## gallium(III) nitride (GaN), Cd–S defect pair (CdGa–SN), charge +1, spin 1/2, about C1 symmetry, nucleus: Ga with 4 N at 1.93 to 1.95 Å, 1.95 Å from the atom with the most spin, the lower in isotropic coupling's size of 2 such
HSE06 results
⁶⁹Ga quadrupolar coupling constant CQ: 12.6 MHz
asymmetry parameter η: 0.40
local spin population from Voronoi analysis: -0.005 electrons
site-projected net spin of s character (PAW sphere): -0.005 electrons
integrated p spin density inside the atomic PAW sphere: -0.008 electrons
d-projected spin magnetization within the atom's PAW sphere: 0.009 electrons

## beta-gallia, Li–Zr defect pair (LiGa–ZrGa), charge +1, spin 1, on the Ga site with 4 O at a mean 1.84 Å and the Ga site with 6 O at a mean 2.00 Å, about C1 symmetry, nucleus: Ga with 6 O at 1.92 to 2.09 Å, 2.02 Å from the atom with the most spin
r²SCAN on HSE06 geometries results
⁶⁹Ga quadrupolar coupling constant CQ: 11.8 MHz
local spin population from Voronoi analysis: -0.007 electrons